scalar-relativistic CCSD(T) predicts that an isolated pair of neutral B and Na atoms (lowest electronic state found, relative to the separate atoms) (remark: not checked against measurements) has an interatomic potential energy U(r) at r = 0.25 Å of 884.9 eV, an interatomic potential energy U(r) at r = 0.3 Å of 628.4 eV, an interatomic potential energy U(r) at r = 0.35 Å of 456.6 eV, an interatomic potential energy U(r) at r = 0.4 Å of 332.9 eV, an interatomic potential energy U(r) at r = 0.45 Å of 243.9 eV and an interatomic potential energy U(r) at r = 0.5 Å of 180.2 eV.

scalar-relativistic r²SCAN predicts that an isolated system of one neutral calcium atom and one neutral hafnium atom (lowest-lying state found, measured from the free-atom dissociation limit) (remark: not checked against measurements; lacks spin-orbit coupling, which matters here) has an interatomic potential energy U(r) at r = 2.8 Å of -0.639 eV.

scalar-relativistic Hartree-Fock predicts that an isolated system of one neutral niobium atom and one neutral molybdenum atom (lowest-lying state found, measured from the free-atom dissociation limit) (remark: not checked against measurements) has an interatomic potential energy U(r) at r = 0.3 Å of 10359.2 eV, an interatomic potential energy U(r) at r = 0.35 Å of 7024.6 eV, an interatomic potential energy U(r) at r = 0.4 Å of 5011.2 eV, an interatomic potential energy U(r) at r = 0.45 Å of 3512.7 eV, an interatomic potential energy U(r) at r = 0.5 Å of 2522.9 eV and an interatomic potential energy U(r) at r = 0.6 Å of 1414.7 eV.

scalar-relativistic LDA gives an isolated system of one neutral selenium atom and one neutral molybdenum atom (lowest-lying state found, measured from the free-atom dissociation limit) (remark: not checked against measurements) an interatomic potential energy U(r) at r = 2.2 Å of -4.504 eV.

scalar-relativistic r²SCAN gives an isolated system of one neutral chlorine atom and one neutral tin atom (lowest-lying state found, measured from the free-atom dissociation limit) (remark: not checked against measurements) an interatomic potential energy U(r) at r = 0.25 Å of 8925.4 eV, an interatomic potential energy U(r) at r = 0.3 Å of 5963.1 eV, an interatomic potential energy U(r) at r = 0.35 Å of 4072.8 eV, an interatomic potential energy U(r) at r = 0.4 Å of 2855.4 eV, an interatomic potential energy U(r) at r = 0.45 Å of 2068.9 eV and an interatomic potential energy U(r) at r = 0.5 Å of 1542.0 eV.

scalar-relativistic PBE0 predicts that an isolated pair of neutral Cd and Os atoms (lowest electronic state found, relative to the separate atoms) (remark: not checked against measurements) has an interatomic potential energy U(r) at r = 0.9 Å of 438.8 eV and an interatomic potential energy U(r) at r = 1 Å of 273.1 eV.

scalar-relativistic PBE0 predicts that an isolated pair of neutral Ge and Xe atoms (lowest electronic state found, relative to the separate atoms) (remark: not checked against measurements) has an interatomic potential energy U(r) at r = 2.2 Å of 2.037 eV, an interatomic potential energy U(r) at r = 2.4 Å of 0.777 eV, an interatomic potential energy U(r) at r = 2.6 Å of 0.197 eV, an interatomic potential energy U(r) at r = 2.8 Å of -0.045 eV and an interatomic potential energy U(r) at r = 3 Å of -0.124 eV.

scalar-relativistic PBE0 predicts that an isolated pair of neutral Na and Ti atoms (lowest electronic state found, relative to the separate atoms) (remark: not checked against measurements) has an interatomic potential energy U(r) at r = 0.125 Å of 11897.7 eV, an interatomic potential energy U(r) at r = 0.15 Å of 8653.9 eV, an interatomic potential energy U(r) at r = 0.2 Å of 4961.8 eV, an interatomic potential energy U(r) at r = 0.25 Å of 3101.1 eV, an interatomic potential energy U(r) at r = 0.3 Å of 2088.1 eV and an interatomic potential energy U(r) at r = 0.35 Å of 1488.2 eV.